DFT results

Within PBEsol on HSE06 geometries, a Mn_In center in bixbyite indium(III) oxide (Ia-3, cubic) (S = 3/2 center of charge +1 and roughly S6 symmetry, on the In site coordinated by 6 O at 2.18 Å on average) is found to have a spin population summed over all In atoms of 0.06 electrons, a spin population summed over all Mn atoms of 2.84 electrons and a spin population summed over all O atoms of 0.11 electrons.
Within r2SCAN+rVV10, the reaction Si-N + HF → Si-F + H-N of one molecule with one Si-N bond in amorphous silicon nitride with 20 at.% incorporated H (SiN:H, simulated as Si44N62H26) (at one 1.79 Å bond picked for a low transition state, with the attacked Si bonded to 1 H and 3 N, and the leaving N to 1 H and 2 Si at angles of 109° and 136° to the bond) (remark: this method missed its lab check on reaction energies; the glass is a bond-switching model; the molecule falls apart with no barrier) is found to have a ΔG of reaction at 25 °C, 1 bar per gas of -1.24 eV, a ΔG of reaction at 400 °C, 1 bar per gas of -0.67 eV and a ΔG of reaction at 900 °C, 1 bar per gas of 0.08 eV.
A F_i-Mg_Ga pair in alpha-gallium(III) nitride (most stable configuration of each charge state) was studied in hybrid DFT (HSE06) (remark: not checked against measurements), where its lowest diagonal component of the elastic dipole tensor in its principal axes, for charge state -1 and a Fermi level at the valence band edge (positive if it swells the crystal) equals 12.1 eV, its intermediate principal component of the defect elastic dipole in charge state -1, Fermi energy at the valence-band maximum, positive for a defect that expands the host equals 14.5 eV and its largest elastic dipole eigenvalue at charge -1, Fermi energy at the valence-band maximum (positive if the lattice expands) equals 19.4 eV.
a free-standing (011) film of 5 cation layers cut from non-polar orthorhombic (Pbcn) HfO2 (indexed on a 4.9 × 5.7 × 5.2 Å cell, bare) was studied in r2SCAN+rVV10 (remark: not checked against measurements; it may have no barrier to the lower form; only metastable), where its effective coordination number in cation layer 1 from the surface, averaged over both faces equals 4.3, its effective coordination number in cation layer 2 from the surface, averaged over both faces equals 5.5 and its effective coordination number in cation layer 3 from the surface, averaged over both faces equals 5.8.